First-principles data

| Compound | Space group | Theory | Remark | Result |
|---|---|---|---|---|
| K2V(BO3)2 | R-3m, no. 166 | HSE06 hybrid DFT | - | computed energy band gap 2.8 eV |
| cesium rubidium oxide CsRbO | R-3m, no. 166 | vdW-DF3-opt2 | - | computed monolayer Eg,dir − Eg 0.36 eV; depth of the highest occupied state below the vacuum level in an isolated layer 2.06 eV; vacuum level offset ΔE_vac between the two sides of an isolated layer 0.36 eV; computed bulk-to-monolayer band-gap widening -0.69 eV; 2D magnetization M2D of a freestanding layer 0 μB per nm² |
| HgAl2Te4 | I-42m | r2SCAN+rVV10 | - | ΔEf -0.4 eV per atom |
| IrSiS | P21/c, no. 14 | HSE06 hybrid DFT | - | computed smallest direct band-gap energy Eg,dir 1.55 eV |
| scandium hafnium oxide ScHf2O6 | P42/mnm, no. 136 | DFT (PBE) | - | largest site-resolved magnetic moment 0.12 Bohr magnetons; saturation magnetization 0.07 T; modulus of the electron spin polarization P(EF) 60 %; ferromagnetic stabilization energy relative to the lowest competing magnetic order 1 meV per magnetic atom |
| silver rhenium sulfide AgReS4 | I222, no. 23 | r2SCAN+rVV10 | - | net spin moment 0.0 μB/atom |
| RbAgHfTe3 | P21/m | r2SCAN+rVV10 | - | bulk elastic modulus 28 GPa |
| iron molybdenum chloride FeMoCl6 | Cc, no. 9 | r2SCAN+U+rVV10 | the magnetic order is undecided | net spin moment 0.2 μB/atom |